| Crystal | Space group | Theory | Result |
|---|---|---|---|
| Gd2O2Te | I4/mmm, no. 139 | HSE06, on the structure from r²SCAN | ε∞ 6.26 |
| Pd5AgP | P4/mmm, no. 123 | r2SCAN meta-GGA | average volume per atom 15 Å³/atom |